DFT results

Q: What does SevenNet-l3i5 (machine-learned potential) give for cubic I6 Mn1 Na2 [Fm-3m] (remark: without LO-TO splitting)?
A: The highest-frequency Γ mode without LO–TO splitting is 188 cm-1.

Task: estimate the MACE-MPA-0 (machine-learned potential) result for tetragonal In1 N5 Sc4 [I4/m].
Answer: shear modulus (VRH average) 139.1 GPa, E_Hill 333.3 GPa, elastic constant C11 356.3 GPa, elastic constant C12 94.59 GPa, elastic constant C13 101.3 GPa and elastic constant C33 349.0 GPa

Q: What does r2SCAN meta-GGA give for orthorhombic Ag1 Mo1 Pd4 [Pmmm] (+1.2% biaxial strain parallel to (010))?
A: The mean atomic volume is 15.4 Å³/atom.

Task: estimate the r2SCAN+D3(BJ) result for triclinic C₄H₆N₄O₃S₂ [P-1] (at a pressure of 2 GPa).
Answer: theoretical E_gap 3.41 eV

Task: estimate the MS1 result for tetragonal Co2 In3 Ni1 [P4/mmm].
Answer: magnetic moment per atom 0.36 μ_B/atom

Task: estimate the HSE06 hybrid DFT result for monoclinic C4 Hf1 Nb1 Ta1 W1 [Cm] (-1.5% uniaxial deformation along [001], cell otherwise fixed).
Answer: mean density of states in a window of roughly ±0.2 eV centred on EF 0.239 states/eV per atom, energy relative to the unstrained structure 5.065 meV atom⁻¹ and applied uniaxial stress (σ > 0 for tension) -9.932 GPa

Task: estimate the r2SCAN-L result for UCo5Si3 [P4/mmm] (+0.75% biaxial strain in the (001) plane).
Answer: magnetic moment per atom 0.76 μ_B/atom

Q: What does r2SCAN+D3(BJ) give for monoclinic C₅H₅Cl₃Ti [P2₁/m] (at a pressure of 1.5 GPa) (remark: doubtful: the cell may not be fully relaxed)?
A: The electron band mass is 4.12 m_e.